[vdW-DF3-opt2] RbCaSb in P4/nmm, (100) surface, 13.3 Å film (remark: doubtful: it includes the strain energy of another functional's geometry): specific surface energy = 0.51 J m⁻²
[MACE-MPA-0 (machine-learned potential)] strontium chromium manganese fluoride SrCrMn₂F₈ in Cmmm, #65, (100) surface, 3.5 Å film (remark: not the ground state): specific surface energy = 0.47 J m⁻²
[r2SCAN] CsAuTeSe₂ (001) surface in C2/c, #15, 3.6 Å film: specific surface energy = 0.12 J m⁻²
[PBEsol] TiTa2C2 in C2/c, (110) surface, 13.3 Å film: specific surface energy = 3.66 J m⁻²
[r²SCAN+SOC] Ti-Pt-Cu-Al compound TiPtCuAl in F4̄3m, #216, (110) surface, 6.5 Å film: specific surface energy = 1.82 J m⁻²
[HSE06] Ni2CuSb in Fm-3m, (110) surface, 8.3 Å film (remark: doubtful: it includes the strain energy of another functional's geometry): specific surface energy = 1.15 J m⁻²
[r²SCAN+SOC] lanthanum copper tin antimonide LaCu₂SnSb in P4/nmm, #129, (110) surface, 6.6 Å film (remark: doubtful: it includes the strain energy of another functional's geometry): specific surface energy = 0.90 J m⁻²
[r2SCAN] barium tin germanide Ba₂SnGe in Amm2, #38, (010) surface, 10.3 Å film: specific surface energy = 0.77 J m⁻²
[HSE06] Ta-Rh-In compound Ta₄Rh₅In in P4/mmm, #123, (110) surface, 8.1 Å film (remark: doubtful: it includes the strain energy of another functional's geometry): specific surface energy = 2.47 J m⁻²
[r2SCAN] Y2Au2Pb in P42/mnm, (100) surface, 11.9 Å film: specific surface energy = 1.19 J m⁻²
[r²SCAN+D3(BJ)] magnesium mercury zinc telluride MgHg₃ZnTe₅ in R3m, #160, (112̄0) surface, 4.5 Å film (remark: doubtful: it includes the strain energy of another functional's geometry): specific surface energy = 0.27 J m⁻²
[r2SCAN] lutetium copper arsenide LuCuAs₂ in P4/nmm, #129, (100) surface, 9.5 Å film: specific surface energy = 1.24 J m⁻²
[PBEsol] Pt-Ag compound Pt₇Ag₄ in C2/m, #12, (001) surface, 13.4 Å film: specific surface energy = 1.83 J m⁻²
[MEAM (force field)] Ti-Pt compound Ti₃Pt₅ in P4/mmm, #123, (110) surface, 11.7 Å film: specific surface energy = 2.22 J m⁻²
[SevenNet-l3i5 (machine-learned potential)] TiNi5 in Cmmm, (010) surface, 15.8 Å film: specific surface energy = 1.78 J m⁻²
[MACE-MPA-0 (machine-learned potential)] Ta-Mo compound TaMo in C2/m, #12, (010) surface, 4.5 Å film: specific surface energy = 2.60 J m⁻²
[r²SCAN+rVV10] Ba2V2O7 in C2/m, (110) surface, 12.3 Å film (remark: doubtful: the cells may differ in a second way, such as a distortion that only some of them made, so their differences needn't come from the stated change): specific surface energy = 0.48 J m⁻²
[LDA] barium strontium sulfide Ba₂SrS₃ in Immm, #71, (010) surface, 9.3 Å film (remark: doubtful: it includes the strain energy of another functional's geometry): specific surface energy = 0.44 J m⁻²
[r2SCAN] Cu-Au-Sn compound CuAuSn in F4̄3m, #216, (110) surface, 4.3 Å film: specific surface energy = 0.87 J m⁻²
[PET-OMAD-S (machine-learned potential)] Mg2La2Sb2N in I4/mmm, (001) surface, 8.0 Å film: specific surface energy = 0.29 J m⁻²
[r2SCAN] Nb-Ru compound Nb₈Ru in I4/mmm, #139, (101) surface, 9.2 Å film: specific surface energy = 2.63 J m⁻²
[vdW-DF3-opt1] Nb (101̄0) surface in P6₃/mmc, #194, 4.7 Å film (remark: doubtful: it includes the strain energy of another functional's geometry): specific surface energy = 2.29 J m⁻² [measured: Nb (Im-3m): mean surface energy 2.1 J/m² (high temperature, printed temperature unit doubtful)]
[TM] Hf-Pd compound HfPd₃ in R3̄m, #166, (0001) surface, 11.5 Å film (remark: doubtful: it includes the strain energy of another functional's geometry): specific surface energy = 2.01 J m⁻²
[PBEsol] Al₂SbBi (110) surface in I4̄2d, #122, 13.3 Å film: specific surface energy = 0.55 J m⁻²